- the reaction Ti(CH3)Cl3* + AlI2* → Ti(CH3)Cl2* + AlClI2* on Al-terminated Al3Ti(110): rev-vdW-DF2 breaking Ti-Cl bond distance at the TS 3.38 Å, length of the forming Cl-Al bond in the transition state 2.32 Å, modulus of the imaginary harmonic frequency of the transition structure on a rigid slab 17 cm-1, net Bader charge of the adsorbate at the transition state -2.17 e, zero-point vibrational energy correction to the forward reaction barrier -0.02 eV